Simulation summary

crystal & case & method & remark & result \\
\hline
amorphous Ga-Zn oxide (Ga:Zn = 5:1) & O atom (bonded to 3 Ga; 2.16 Å from the defect) at an O vacancy holding one H (charge +1; as H on metal; the missing O was bonded to 3 Ga; nearest metals Ga at 1.8 Å, Ga at 1.8 Å, Ga at 2.0 Å, Zn at 2.9 Å and Ga at 3.0 Å) & r2SCAN meta-GGA & such values missed their lab check; a learned potential made the glass & ¹⁷O NMR quadrupolar coupling parameter C_Q 5.03 MHz; η$_{Q}$ 0.61 \\
amorphous oxide with a metal composition of In:Ga:Zn = 1:3:6 & O atom (bonded to 1 Ga and 3 Zn at 1.86 to 2.07 Å), defect-free, quenched sample 6 & r²SCAN with semicore states & such values missed their lab check; a learned potential made the glass & ¹⁷O NMR quadrupolar coupling parameter C_Q -2.21 MHz \\
amorphous oxide with a metal composition of In:Ga:Zn = 1:3:2 & O atom (bonded to 2 Ga and 2 Zn; 2.63 Å from the defect) at interstitial H (charge -1; as H on metal; nearest metals Ga at 1.6 Å, Zn at 2.3 Å, Zn at 2.4 Å, Ga at 2.7 Å and Zn at 3.1 Å) & HSE06 on r²SCAN geometries & such values missed their lab check; a learned potential made the glass; usually not the lowest form at this charge & ¹⁷O NMR quadrupolar coupling parameter C_Q 3.37 MHz \\
amorphous In-Zn-O with In:Zn = 1:5 & O atom (bonded to 1 In and 3 Zn; 2.69 Å from the defect) at an O vacancy (charge +2; the missing O was bonded to 1 In and 3 Zn; nearest metals Zn at 2.4 Å, Zn at 2.5 Å, Zn at 2.7 Å, Zn at 3.1 Å and In at 3.1 Å) & HSE06 on r²SCAN geometries & such values missed their lab check; a learned potential made the glass; includes a lasting rearrangement of the glass & ¹⁷O NMR quadrupolar coupling parameter C_Q -2.21 MHz \\
amorphous oxide with a metal composition of In:Ga:Zn = 2:3:1 & O atom (bonded to 3 In and 1 Ga; 2.34 Å from the defect) at an O vacancy (charge 0; the missing O was bonded to 2 In and 1 Ga; nearest metals Ga at 1.5 Å, In at 2.4 Å, In at 2.5 Å, Zn at 2.9 Å and Ga at 2.9 Å) & r2SCAN meta-GGA & such values missed their lab check; a learned potential made the glass & ¹⁷O NMR quadrupolar coupling parameter C_Q -3.46 MHz; η$_{Q}$ 0.71 \\
amorphous Ga-Zn-O with Ga:Zn = 2:1 & O atom (bonded to 3 Ga; 2.84 Å from the defect) at an O vacancy (charge 0; the missing O was bonded to 2 Ga and 1 Zn; nearest metals Ga at 1.5 Å, Ga at 1.6 Å, Zn at 3.3 Å, Ga at 3.3 Å and Ga at 3.5 Å) & LAK on r²SCAN geometries & such values missed their lab check; a learned potential made the glass & ¹⁷O NMR quadrupolar coupling parameter C_Q 4.50 MHz \\
amorphous In-Ga-Zn oxide (In:Ga:Zn = 10:1:1) & O atom (bonded to 2 In and 1 Ga; 2.61 Å from the defect) at interstitial H (charge -1; as H on metal; nearest metals In at 1.8 Å, Zn at 2.2 Å, In at 2.8 Å, In at 3.2 Å and In at 3.2 Å) & r2SCAN meta-GGA & such values missed their lab check; a learned potential made the glass; usually not the lowest form at this charge; includes a lasting rearrangement of the glass & ¹⁷O NMR quadrupolar coupling parameter C_Q 5.07 MHz; η$_{Q}$ 0.02 \\
amorphous In-Ga-Zn oxide (In:Ga:Zn = 1:4:1) & O atom (bonded to 1 In, 2 Ga and 1 Zn; to 1 In, 1 Ga and 1 Zn without the defect; 2.57 Å from the defect) at interstitial H (charge -1; as H on metal; nearest metals Ga at 1.8 Å, In at 1.9 Å, Ga at 2.2 Å, Ga at 3.2 Å and Ga at 3.3 Å) & LAK on r²SCAN geometries & such values missed their lab check; a learned potential made the glass; usually not the lowest form at this charge; includes a lasting rearrangement of the glass & ¹⁷O NMR quadrupolar coupling parameter C_Q -2.87 MHz \\
amorphous In-Ga-O with In:Ga = 2:1 & O atom (bonded to 3 In and 1 Ga; 2.61 Å from the defect) at interstitial H (charge -1; as a hydroxyl; nearest metals Ga at 2.5 Å, In at 2.5 Å, In at 2.9 Å, In at 2.9 Å and Ga at 2.9 Å) & LAK on r²SCAN geometries & such values missed their lab check; a learned potential made the glass; metals trap two of the electrons, and in HSE06 such forms are almost never as stable as charge +1; includes a lasting rearrangement of the glass & ¹⁷O NMR quadrupolar coupling parameter C_Q -2.13 MHz \\
Ga$_{2}$O$_{3}$ with an amorphous structure & O atom (bonded to 3 Ga at 1.86 to 1.92 Å), defect-free, quenched sample 5 & r²SCAN with semicore states & such values missed their lab check; a learned potential made the glass & ¹⁷O NMR quadrupolar coupling parameter C_Q 5.61 MHz \\
a-InGaZnO$_{4}$ cooled at a rate of 3 × 10¹² K/s & O atom (bonded to 1 Ga and 2 Zn at 1.90 to 1.96 Å), defect-free, quenched sample 6 & LAK on r²SCAN geometries & such values missed their lab check; a learned potential made the glass & ¹⁷O NMR quadrupolar coupling parameter C_Q 4.54 MHz \\
amorphous In-Zn oxide (In:Zn = 2:1) & O atom (bonded to 3 In and 1 Zn at 1.95 to 2.28 Å), defect-free, quenched sample 3 & r²SCAN with semicore states & such values missed their lab check; a learned potential made the glass & ¹⁷O NMR quadrupolar coupling parameter C_Q -1.13 MHz \\